Calculated properties

- trigonal W4SSe7 (P3m1), neutral V_{Se} defect (site 3 of 7), supercell size: 36 atoms, reference: pure elements: vdW-DF-C09 (remark: doubtful: it includes the strain energy of another functional's geometry) defect formation enthalpy ΔHf 3.01 eV
- In2Ga2Se3Te (P3m1), Sn substituting for Ga (site 2 of 2), 1 in 8: PBE+D3(BJ) a 4.007 Å, lattice parameter c 16.36 Å, mean dopant-site bond length (CN = 4) 2.760 Å, volumetric strain based on volume per atom 1.818 %
- hexagonal titanium sulfide (TiS) (P6_3/mmc), W_{Ti} defect, 1 in every 18 substituted: GFN1-xTB (tight binding) density of states N(E) averaged over approximately EF ± 0.4 eV 2.731 states/eV per atom
- tetragonal niobium zirconium titanium oxide (Nb2ZrTiO8) (I4/mmm): r2SCAN (remark: doubtful) density of states N(E) averaged over approximately EF ± 0.4 eV 0.555 states/eV per atom, spin polarisation near the Fermi level 18.80 %